Simulation summary

compound  space group  case  functional  remark  result
TaN  Fm-3m  free-standing 1.1 nm thick (100) film, 5 atomic layers, 300 K, current along [011]  PBEsol + non-self-consistent spin-orbit coupling on rescaled r2SCAN geometries  not checked against measurements  ballistic conductance per width (Fermi level shifted by -0.2 eV) 15.7 G₀/nm; ballistic conductance per width (Fermi level shifted by -0.1 eV) 16.1 G₀/nm; ballistic conductance per width (Fermi level shifted by +0.1 eV) 16.1 G₀/nm; ballistic conductance per width (Fermi level shifted by +0.2 eV) 15.7 G₀/nm
chlorinated α-Al₂O₃(0001), with 5.1 terminal Cl and 5.1 bridging OH per nm²  -  surface Cl atom (bonded to Al; accepting an H bond from O; 0.2 Å below the adsorbate-free surface's top heavy atom) beside the adsorbed product of the step O-H* + SiH(NMe2)3 → O-SiH(NMe2)2* + HNMe2, coverage 0.73 per nm²  r2SCAN on r2SCAN+rVV10 geometries  the product may have lower forms  Bader charge of Cl (ground state) -0.74 e; Bader charge of Cl (with the core hole, counting its charge) 0.01 e
Al,Sc-codoped t-Hf₀.₅Zr₀.₅O₂ (P42/nmc) with 3.12% Al and 3.12% Sc on the cation sublattice and 1.56% of O sites vacant for charge compensation  -  stress-free, one quasi-random Hf15Zr15AlScO63 cell  HSE06 on r2SCAN+rVV10 geometries  not checked against measurements  highest filled level relative to the polar Pca21 phase's (aligned at the anions) -0.08 eV; lowest empty level relative to the polar Pca21 phase's (aligned at the anions) 0.33 eV
amorphous indium gallium oxide with an atomic In:Ga ratio of 1:5  -  O atom (bonded to 1 In and 2 Ga; 2.59 Å from the defect) at an O vacancy holding two H (charge 0; as two H on metals; the missing O was bonded to 1 In and 2 Ga; nearest metals Ga at 1.6 Å, Ga at 2.1 Å, In at 2.4 Å, Ga at 3.2 Å and Ga at 3.6 Å)  r2SCAN meta-GGA  not checked against measurements; a learned potential made the glass; with the core hole its sign may differ  initial-state O 1s binding-energy shift (relative to its element's mean in the defect-free film) -0.74 eV; initial-state O 1s binding-energy shift (relative to the same atom without the defect) 0.01 eV